Simulation summary

| Compound | Case | Method | Remark | Solute segregation energy from its most stable site in bulk Mo to the most favourable segregation site (negative for exothermic segregation) [eV] |
|---|---|---|---|---|
| symmetric Σ17 (530)[001] tilt boundary in bcc Mo with Cu atoms at the interface | solute coverage 1.15 atoms/nm² | PBEsol | the same calculation in r2SCAN missed its lab check | -0.80 |